[LDA] AgPbAlAs2 (Pmmm): density of states within about 0.2 eV of the Fermi level = 0.373 states/eV per atom
[r2SCAN+SOC] Hf3C2 (P63/mmc) (remark: doubtful): density of states within about 0.2 eV of the Fermi level = 0.230 states/eV per atom
[PBE0] Ba2TiSnO6 (Amm2), +2% uniaxial strain along [001]: theoretical smallest direct gap = 4.895 eV
[PET-OMat-S (machine-learned potential)] Zn5HgS6 (P3m1): lowest optical phonon at the zone centre (negative if imaginary) = 30.00 cm⁻¹
[PBEsol] LiRhPtBi (F-43m): volume = 16.3 Å³/atom
[HSE06] MgZn5Te6 (R3): theoretical band gap = 2.30 eV
[PBE] MgZn2O3 (C222_1): volume = 12.3 Å³/atom
[PBEsol] fcc Cu, pressure: 4 GPa: lattice constant a = 3.540 Å, density = 9.517 g/cm³, mean distance to the nearest neighbour = 2.503 Å, shortest distance from Cu to its first shell of neighbours = 2.503 Å, longest distance from Cu to its first shell of neighbours = 2.503 Å, change in volume = -2.256 % [lab value: Cu (Fm-3m) at ambient pressure: density = 8.93 g/cm³ (wire); Cu (fcc, Fm-3m) at ambient pressure: a = 3.61 Å (298 K)]
[PBEsol] Rb4HfSe4 (P-43m): formation energy = -1.20 eV/atom
[LDA] Ca2HfSnO6 (C2/m): bulk modulus = 181 GPa
[r2SCAN+SOC] La2Ti2O7 (Cmc21), +3.6% shear strain between [010] and [100] (remark: doubtful): hole mass (harmonic mean over directions) = 4.149 m_e
[HSE06@PBE] SiP2O7 (P6_3/m), +2% biaxial (0001) strain at constant perpendicular cell length: theoretical smallest direct gap = 7.869 eV
[r2SCAN+rVV10] 1T-RhTe2 (P-3m1): density of states at the Fermi level = 0.593 states/eV per atom, mean Fermi velocity = 5.818 10⁵ m/s
[PBE] pyrolusite (MnO2), -1.5% biaxial (100) strain at constant perpendicular cell length: magnetic moment = 0.00 μB/atom
[PBE] V2CrB (Pnma): volume = 11.0 Å³/atom
[PET-OMat-S (machine-learned potential)] Al4PN2Sb (Pmm2): volume = 16.5 Å³/atom